At the r²SCAN+rVV10 level, orthorhombic RaBa(O2)2(401) [Pnma] shows an ionisation energy I at the semilocal level of 4.02 eV and a χ (semilocal DFT) of 0.58 eV.